First-principles data

RuCu3Al4 (P4/mmm) by MACE-MPA-0 (machine-learned potential) → B_0 141 GPa